First-principles data

wurtzite AlN with Sr on 12.5% of the cation sites and Sn on 12.5% of the cation sites (stress-free, one quasi-random Al36Sr6Sn6N48 cell, single domain) was studied in r²SCAN (remark: not checked against measurements), where its piezoelectric tensor component e$_{33}$ equals 1.06 C/m², its piezoelectric tensor component e$_{31}$ equals -0.49 C/m², its piezoelectric tensor component e$_{15}$ equals -0.35 C/m² and its e31,f piezoelectric coefficient of a substrate-clamped film equals -0.85 C/m². wurtzite GaN with Be on 12.5% of the cation sites and Sn on 12.5% of the cation sites (stress-free, one quasi-random Ga36Be6Sn6N48 cell, single domain) was studied in GGA-PBEsol (remark: not checked against measurements), where its piezoelectric tensor component e$_{33}$ equals 0.86 C/m², its piezoelectric tensor component e$_{31}$ equals -0.45 C/m², its piezoelectric tensor component e$_{15}$ equals -0.29 C/m² and its e31,f piezoelectric coefficient of a substrate-clamped film equals -0.68 C/m². polar orthorhombic (Pca21) HfO$_{2}$ with Be on 3.12% of the cation sites and compensating vacancies on 1.56% of the O sites (one Hf$_{31}$BeO$_{63}$ quasi-random supercell as a single-domain (111) film, equibiaxial strain of +2%, Voigt axes set with 1 on the long axis and 3 on the polarization vector counted from the fluorite structure) was studied in GGA-PBEsol (remark: not checked against measurements), where its piezoelectric tensor component e$_{33}$ equals -1.63 C/m², its piezoelectric tensor component e$_{31}$ equals -2.30 C/m², its piezoelectric tensor component e$_{32}$ equals -1.57 C/m², its piezoelectric tensor component e$_{15}$ equals -0.25 C/m² and its piezoelectric tensor component e$_{24}$ equals 0.63 C/m². La,Al-codoped polar orthorhombic (Pca2_1) HfO$_{2}$ with La on 3.12% and Al on 3.12% of the cation sites and compensating vacancies on 1.56% of the O sites (at zero stress, single quasirandom Hf$_{30}$LaAlO$_{63}$ supercell without domain walls, tensor axes: 1 long axis, 3 along P (P = 0 in fluorite)) was studied in HSE (remark: not checked against measurements), where its piezoelectric tensor component e$_{33}$ equals -1.38 C/m², its piezoelectric tensor component e$_{31}$ equals -1.69 C/m², its piezoelectric tensor component e$_{32}$ equals -1.53 C/m², its piezoelectric tensor component e$_{15}$ equals -0.28 C/m² and its piezoelectric tensor component e$_{24}$ equals 0.43 C/m². polar orthorhombic ZrO$_{2}$ (space group Pca2_1) with 3.12% of the cations replaced by Ca and 3.12% by Mo (at zero stress, single quasirandom Zr$_{30}$CaMoO$_{64}$ supercell without domain walls, tensor axes: 1 long axis, 3 along P (P = 0 in fluorite)) was studied in r2SCAN+rVV10 (remark: not checked against measurements), where its piezoelectric tensor component e$_{33}$ equals -1.86 C/m², its piezoelectric tensor component e$_{31}$ equals -2.35 C/m², its piezoelectric tensor component e$_{32}$ equals -2.15 C/m², its piezoelectric tensor component e$_{15}$ equals -0.32 C/m² and its piezoelectric tensor component e$_{24}$ equals 0.77 C/m². Within r²SCAN, polar orthorhombic (Pca21) ZrO2 with Mg on 3.12% of the cation sites and compensating vacancies on 1.56% of the O sites ((001) film at +1% biaxial strain, one quasi-random Zr31MgO63 cell, single domain, axis 1 the long one and 3 along the polarization as counted from fluorite) (remark: not checked against measurements) is found to have a piezoelectric tensor component e$_{33}$ of -1.65 C/m², a piezoelectric tensor component e$_{31}$ of -2.45 C/m², a piezoelectric tensor component e$_{32}$ of -1.96 C/m², a piezoelectric tensor component e$_{15}$ of -0.43 C/m² and a piezoelectric tensor component e$_{24}$ of 0.62 C/m². Within HSE, strontium- and germanium-codoped wurtzite AlN, with 4.17% and 4.17% of cation sites occupied, respectively (fully relaxed, single Al$_{44}$Sr$_{2}$Ge$_{2}$N$_{48}$ SQS, single domain) (remark: not checked against measurements) is found to have a piezoelectric tensor component e$_{33}$ of 1.50 C/m², a piezoelectric tensor component e$_{31}$ of -0.52 C/m², a piezoelectric tensor component e$_{15}$ of -0.37 C/m² and an e31,f piezoelectric coefficient of a substrate-clamped film of -0.98 C/m². Within r²SCAN, polar orthorhombic (Pca21) ZrO2 with Al on 6.25% of the cation sites and compensating vacancies on 1.56% of the O sites ((111) film at 0% biaxial strain, one quasi-random Zr30Al2O63 cell, single domain, axis 1 the long one and 3 along the polarization as counted from fluorite) (remark: not checked against measurements; functionals disagree widely) is found to have a piezoelectric tensor component e$_{33}$ of -1.15 C/m². Within HSE, polar orthorhombic (Pca21) ZrO2 with Sn on 12.5% of the cation sites (stress-free, one quasi-random Zr28Sn4O64 cell, single domain, axis 1 the long one and 3 along the polarization as counted from fluorite) (remark: not checked against measurements) is found to have a piezoelectric tensor component e$_{33}$ of -2.27 C/m², a piezoelectric tensor component e$_{31}$ of -3.67 C/m², a piezoelectric tensor component e$_{32}$ of -2.34 C/m², a piezoelectric tensor component e$_{15}$ of -0.53 C/m² and a piezoelectric tensor component e$_{24}$ of 0.48 C/m². B-substituted wurtzite Ga$_{0.75}$Sc$_{0.25}$N (12.5% cation-site substitution) (fully relaxed, single Ga$_{30}$Sc$_{12}$B$_{6}$N$_{48}$ SQS, single domain) was studied in GGA-PBEsol (remark: not checked against measurements), where its piezoelectric tensor component e$_{33}$ equals 2.12 C/m², its piezoelectric tensor component e$_{31}$ equals -0.45 C/m², its piezoelectric tensor component e$_{15}$ equals -0.19 C/m² and its e31,f piezoelectric coefficient of a substrate-clamped film equals -1.49 C/m². wurtzite Zn$_{0.67}$Mg$_{0.33}$O doped with Sc (4.17% of cation sites), charge-compensated by cation vacancies (2.08% of cation sites) (fully relaxed, single Zn$_{29}$Mg$_{16}$Sc$_{2}$O$_{48}$ SQS, single domain) was studied in HSE (remark: not checked against measurements; functionals disagree widely), where its piezoelectric tensor component e$_{33}$ equals 2.46 C/m². Within GGA-PBEsol, polar orthorhombic (Pca21) HfO$_{2}$ with Ba on 6.25% of the cation sites and compensating vacancies on 3.12% of the O sites (one Hf$_{30}$Ba$_{2}$O$_{62}$ quasi-random supercell as a single-domain (001) film, equibiaxial strain of +2%, Voigt axes set with 1 on the long axis and 3 on the polarization vector counted from the fluorite structure) (remark: not checked against measurements) is found to have a piezoelectric tensor component e$_{33}$ of -2.14 C/m², a piezoelectric tensor component e$_{31}$ of -3.06 C/m², a piezoelectric tensor component e$_{32}$ of -2.37 C/m², a piezoelectric tensor component e$_{15}$ of -0.91 C/m² and a piezoelectric tensor component e$_{24}$ of 0.15 C/m². magnesium- and niobium-codoped wurtzite GaN, with 4.17% and 2.08% of cation sites occupied, respectively (fully relaxed, single Ga$_{45}$Mg$_{2}$NbN$_{48}$ SQS, single domain) was studied in GGA-PBEsol (remark: not checked against measurements), where its piezoelectric tensor component e$_{33}$ equals 0.82 C/m², its piezoelectric tensor component e$_{31}$ equals -0.43 C/m², its piezoelectric tensor component e$_{15}$ equals -0.28 C/m² and its e31,f piezoelectric coefficient of a substrate-clamped film equals -0.65 C/m². Within r²SCAN, polar orthorhombic (Pca21) Hf$_{0.5}$Zr$_{0.5}$O$_{2}$ with Al on 18.8% of the cation sites and compensating vacancies on 4.69% of the O sites (at zero stress, single quasirandom Hf$_{13}$Zr$_{13}$Al$_{6}$O$_{61}$ supercell without domain walls, tensor axes: 1 long axis, 3 along P (P = 0 in fluorite)) (remark: not checked against measurements) is found to have a piezoelectric tensor component e$_{33}$ of -1.57 C/m², a piezoelectric tensor component e$_{31}$ of -1.18 C/m², a piezoelectric tensor component e$_{32}$ of -1.13 C/m², a piezoelectric tensor component e$_{15}$ of -0.07 C/m² and a piezoelectric tensor component e$_{24}$ of 0.47 C/m². polar orthorhombic ZrO$_{2}$ (space group Pca2_1) with 6.25% of the cations replaced by Y and 6.25% by Ta (one Zr$_{28}$Y$_{2}$Ta$_{2}$O$_{64}$ quasi-random supercell as a single-domain (001) film, equibiaxial strain of -2%, Voigt axes set with 1 on the long axis and 3 on the polarization vector counted from the fluorite structure) was studied in r²SCAN (remark: not checked against measurements), where its piezoelectric tensor component e$_{33}$ equals -0.80 C/m², its piezoelectric tensor component e$_{31}$ equals -1.03 C/m², its piezoelectric tensor component e$_{32}$ equals -1.85 C/m², its piezoelectric tensor component e$_{15}$ equals -0.06 C/m² and its piezoelectric tensor component e$_{24}$ equals 0.90 C/m². wurtzite Al0.75Sc0.25N with Hf on 6.25% of the cation sites and compensating vacancies on 2.08% of the cation sites ((0001) film at -2% biaxial strain, one quasi-random Al32Sc12Hf3N48 cell, single domain) was studied in r²SCAN (remark: not checked against measurements), where its piezoelectric tensor component e$_{33}$ equals 2.14 C/m², its piezoelectric tensor component e$_{31}$ equals -0.72 C/m², its piezoelectric tensor component e$_{15}$ equals -0.35 C/m² and its e31,f piezoelectric coefficient of a substrate-clamped film equals -1.83 C/m². Cd-substituted wurtzite ZnO (8.33% cation-site substitution) (fully relaxed, single Zn$_{44}$Cd$_{4}$O$_{48}$ SQS, single domain) was studied in r2SCAN+rVV10 (remark: not checked against measurements), where its piezoelectric tensor component e$_{33}$ equals 1.37 C/m², its piezoelectric tensor component e$_{31}$ equals -0.68 C/m², its piezoelectric tensor component e$_{15}$ equals -0.54 C/m² and its e31,f piezoelectric coefficient of a substrate-clamped film equals -1.44 C/m². Within DFT-LDA, polar orthorhombic (Pca21) ZrO2 with Ce on 3.12% of the cation sites (stress-free, one quasi-random Zr31CeO64 cell, single domain, axis 1 the long one and 3 along the polarization as counted from fluorite) (remark: not checked against measurements) is found to have a piezoelectric tensor component e$_{33}$ of -1.86 C/m², a piezoelectric tensor component e$_{31}$ of -1.17 C/m², a piezoelectric tensor component e$_{32}$ of -1.73 C/m², a piezoelectric tensor component e$_{15}$ of -0.16 C/m² and a piezoelectric tensor component e$_{24}$ of 0.78 C/m². wurtzite AlN with Y on 16.7% of the cation sites, with the dopants filling adjacent basal planes in turn (stress-free, Al40Y8N48 cell, single domain) was studied in r2SCAN+rVV10 (remark: not checked against measurements), where its piezoelectric tensor component e$_{33}$ equals 1.32 C/m², its piezoelectric tensor component e$_{31}$ equals -0.44 C/m², its piezoelectric tensor component e$_{15}$ equals -0.64 C/m² and its e31,f piezoelectric coefficient of a substrate-clamped film equals -0.93 C/m². Within DFT-LDA, wurtzite GaN with Ti on 18.8% of the cation sites and compensating vacancies on 6.25% of the cation sites (stress-free, one quasi-random Ga36Ti9N48 cell, single domain) (remark: not checked against measurements) is found to have a piezoelectric tensor component e$_{33}$ of 1.12 C/m², a piezoelectric tensor component e$_{31}$ of -0.34 C/m², a piezoelectric tensor component e$_{15}$ of -0.19 C/m² and an e31,f piezoelectric coefficient of a substrate-clamped film of -0.72 C/m². Within r2SCAN+rVV10, V/N co-substituted polar orthorhombic HfO$_{2}$, V at 3.12% of the cation sublattice and N at 1.56% of the anion sublattice (at zero stress, single quasirandom Hf$_{31}$VO$_{63}$N supercell without domain walls, tensor axes: 1 long axis, 3 along P (P = 0 in fluorite)) (remark: not checked against measurements) is found to have a piezoelectric tensor component e$_{33}$ of -1.65 C/m², a piezoelectric tensor component e$_{31}$ of -2.30 C/m², a piezoelectric tensor component e$_{32}$ of -1.85 C/m², a piezoelectric tensor component e$_{15}$ of -0.42 C/m² and a piezoelectric tensor component e$_{24}$ of 0.57 C/m². Y-substituted wurtzite AlN (33.3% cation-site substitution) ((0001) monodomain film, in-plane biaxial strain +3%, a single quasi-random Al$_{32}$Y$_{16}$N$_{48}$ configuration) was studied in r2SCAN+rVV10 (remark: not checked against measurements), where its piezoelectric tensor component e$_{33}$ equals 2.51 C/m², its piezoelectric tensor component e$_{31}$ equals -0.60 C/m², its piezoelectric tensor component e$_{15}$ equals -0.21 C/m² and its e31,f piezoelectric coefficient of a substrate-clamped film equals -2.00 C/m². Within r²SCAN, lithium- and tantalum-codoped wurtzite GaN, with 8.33% and 8.33% of cation sites occupied, respectively (fully relaxed, single Ga$_{40}$Li$_{4}$Ta$_{4}$N$_{48}$ SQS, single domain) (remark: not checked against measurements) is found to have a piezoelectric tensor component e$_{33}$ of 0.75 C/m², a piezoelectric tensor component e$_{31}$ of -0.41 C/m², a piezoelectric tensor component e$_{15}$ of -0.20 C/m² and an e31,f piezoelectric coefficient of a substrate-clamped film of -0.65 C/m². Within r2SCAN+rVV10, polar orthorhombic (Pca21) Hf0.5Zr0.5O2 with Ti on 6.25% of the cation sites ((001) film at -2% biaxial strain, one quasi-random Hf15Zr15Ti2O64 cell, single domain, axis 1 the long one and 3 along the polarization as counted from fluorite) (remark: not checked against measurements) is found to have a piezoelectric tensor component e$_{33}$ of -0.87 C/m², a piezoelectric tensor component e$_{31}$ of -1.14 C/m², a piezoelectric tensor component e$_{32}$ of -1.87 C/m², a piezoelectric tensor component e$_{15}$ of -0.12 C/m² and a piezoelectric tensor component e$_{24}$ of 0.88 C/m².